First-principles data

* GaN, Fe replacing Ga next to Li at an interstitial site (Fe_Ga–Liᵢ), charge +1, spin 5/2, about Cs symmetry, nucleus: Ga with 4 N at 1.94 to 1.95 Å, 3.19 Å from the atom with the most spin: DD-PBE0 on HSE06 geometries e²qQ/h for ⁶⁹Ga -1.30 MHz, spin-up minus spin-down electron count in the atom's Voronoi cell 0.010 electrons